Calculated properties

DFT-HSE06 predicts that ordered NbGa₀.₅Al₁.₅ (R3̄m, #166) (constrained to the Hf₂GaAl₃ lattice) has a calculated bandgap energy of 0.0 eV.